DFT results

PBEsol predicts that a substitutional Mo impurity at the Zr site (Mo$_{Zr}$) (site 1 of 3) in HfZr$_5$N$_6$ [P$\bar{6}$m2, #187] (1 in 20) has a N(E) within ~0.4 eV of E$_F$ of 0.272 states/eV per atom. r²SCAN+rVV10 predicts that a neutral Ga vacancy defect (Vac$_{Ga}$) (site 3 of 3) in Ga$_4$N$_3$P [Pmn2$_1$, #31] (32-atom cell, from the pure elements) (remark: doubtful: it includes the strain energy of another functional's geometry) has an energy of formation of 5.98 eV. BEEF-vdW predicts that the (110) surface of CaTiF$_6$ [Fm$\bar{3}$m, #225] (11.6 Å film) has a calculated energy gap of 3.79 eV. r2SCAN gives perovskite LaTiO$_3$ [Pnma, #62] a N(E) within ~0.4 eV of E$_F$ of 0.492 states/eV per atom. r2SCAN gives MgO [Ibam, #72] an a of 6.083 Å, a b lattice parameter of 21.39 Å and a lattice parameter c of 4.167 Å. PBEsol gives a neutral Mg vacancy defect (Vac$_{Mg}$) (site 2 of 3) in Mg$_5$Ni$_3$O$_8$ [R$\bar{3}$m, #166] (32-atom cell, from the pure elements) (remark: doubtful: two programs disagree under PBEsol) an energy of formation of 6.11 eV. HSE06 gives the (010) surface of Ag2CdSiS3Te [Cm] (15.7 Å film) a VBM depth below vacuum of 6.26 eV. SevenNet-l3i5 (machine-learned potential) gives the (010) surface of ordered Sn$_{0.5}$Ge$_{0.5}$Te [Cm, #8] (8.6 Å film) a γ$_{surf}$ of 0.22 J/m^2. HSE06 predicts that ordered Cs$_{0.5}$Li$_{0.5}$I [Immm, #71] has a calculated smallest valence-to-conduction band gap at the same k-point of 4.868 eV. SevenNet-l3i5 (machine-learned potential) predicts that a neutral Ti vacancy defect (Vac$_{Ti}$) in Ti$_3$Si [Pm$\bar{3}$n, #223] (32-atom cell, Si-rich) has an energy of formation of 1.03 eV. HSE06 gives Pt$_4$AuCu [P4/mmm, #123] a N(E) within ~0.4 eV of E$_F$ of 0.759 states/eV per atom. MACE-MPA-0 (machine-learned potential) gives Y8Cu3Au3Zn2 [I4/mmm] a Voigt–Reuss–Hill shear modulus of 33.69 GPa, an E$_{VRH}$ of 87.30 GPa, a Γ-point frequency of the computational cell's topmost phonon branch of 145.1 cm-1, an excess enthalpy over a mechanical mixture of P4/mmm Y$_4$Au$_3$Zn and P4/mmm Y$_4$Cu$_3$Zn of 3.453 meV/atom, a Poisson's ratio (Voigt–Reuss–Hill average) of 0.296 and a speed of sound (longitudinal, polycrystalline) of 3.949 km/s. HSE03 gives the (101) surface of LaCoSb$_2$ [P4/nmm, #129] (8.0 Å film) (remark: doubtful) a work function Φ of 4.17 eV. PET-OMat-S (machine-learned potential) predicts that Ir substituting for Pb in tetragonal PbTiO3 [P4mm] (1 in 8) (remark: doubtful: it relaxed to a cell whose proportions differ from the given one's by over 8%) has a substitution energy E$_{sub}$ of 3.40 eV. HSE06 predicts that Ca$_2$IrPd$_3$Ga$_4$ [P$\bar{4}$m2, #115] has a N(E) within ~0.4 eV of E$_F$ of 0.334 states/eV per atom. r2SCAN predicts that a sheet of NbMo3S8 has an a of 3.239 Å, a b lattice parameter of 11.22 Å and a thickness excluding van der Waals radii of 3.113 Å. r2SCAN gives the (11$\bar{2}$0) surface of Mg$_2$Pb$_3$S$_3$Se$_2$ [R$\bar{3}$m, #166] (6.0 Å film) a VBM depth below vacuum of 4.67 eV. PBEsol predicts that a neutral Cu-on-Co antisite in CuCo2Te4 [I41/amd] (28-atom cell) has a N(E) within ~0.4 eV of E$_F$ of 0.505 states/eV per atom. AM05 gives Co3Si [P63/mmc] (remark: doubtful: the cells may be in different spin or electronic states, so their differences needn't come from the stated change) a N(E) within ~0.4 eV of E$_F$ of 1.388 states/eV per atom. MACE-MPA-0 (machine-learned potential) gives the (10$\bar{1}$0) surface of ZrNi$_3$Zn$_2$ [P$\bar{3}$m1, #164] (10.8 Å film) a γ$_{surf}$ of 1.64 J/m^2. PBEsol gives neutral antisite Au on the Pd sublattice (Au$_{Pd}$) in Pd$_2$AuSn [P4/mmm, #123] (32-atom cell, from the pure elements) an energy of formation of 0.85 eV. rVV10 gives a sheet of Ti2TeSe6 [C2/m] (2 layers) an energy of cleavage of 0.41 J/m^2. r2SCAN gives a neutral S vacancy in Zr3N2S [P63/mmc] (48-atom cell) a N(E) within ~0.4 eV of E$_F$ of 0.342 states/eV per atom. r2SCAN predicts that a neutral Si vacancy (site 5 of 5) in Mo4Ge3Si5 [P4mm] (48-atom cell) has a N(E) within ~0.4 eV of E$_F$ of 0.259 states/eV per atom.